NH$_3$F (R$\bar{3}$m, No. 166) / the Bethe-Salpeter equation for an X-ray absorption spectrum (on r2SCAN's bands) / N K-edge XANES first-peak cross section (BSE): 5.555 Mb
LiAlS$_2$ (Pna2$_1$, No. 33) / r2SCAN, of the electrons alone, at long wavelengths / double refraction: 0.033 / refraction index: 2.002
CdTc2O6S2 (P-3m1) / r2SCAN / calculated Kane energy E$_P$ of the lowest direct interband transition: 0.00 eV
MgSi2O5 (Ccc2) / r2SCAN / ΔE$_f$: -3.0 eV/atom
Ba(N$_3$)$_2$ (I4/mmm, No. 139) / HSE06 / calculated lowest direct bandgap: 4.57 eV / density: 2.86 g/cm³ / formation energy with respect to competing phases: 118 meV atom⁻¹; vs measured: Ba(N3)2 (P21/m): density = 3.22 g/cm³
AlB2-type BaGa$_2$ / r2SCAN / density: 5.31 g/cm³ / formation energy with respect to competing phases: -52 meV atom⁻¹ / E$_{coh}$ per atom: 3.15 eV/atom / D(E$_F$): 0.61 per eV per atom
LuZr$_3$S$_6$ (C2/m, No. 12) / r2SCAN, for the best-conducting or the mean polarisation (remark: above a zero of ε1 at 1.88 eV that is too damped to count) / ħω_p of the lowest plasmon (most conductive polarisation or polarisation average): 19.83 eV
LiCuS (Cmme, No. 67) / HSE06 / ΔE$_f$: -0.9 eV/atom
KNaH2 (Fd-3m) / r2SCAN+rVV10 / mean atomic volume: 18 Å^3/atom
CsI$_2$Br (Pnma, No. 62) / r2SCAN / net spin moment: 0.0 μ_B/atom
HfNbSi (Pnma) / isotropic Eliashberg theory in r2SCAN / T$_c$ obtained from the isotropic Eliashberg equations with the r²SCAN functional: 0.0 K
Mg$_2$IrH$_6$ (Fm$\bar{3}$m, No. 225) / PBEsol with the coupling to phonons / electronic specific heat coefficient γ: 22.96 mJ/(mol K²)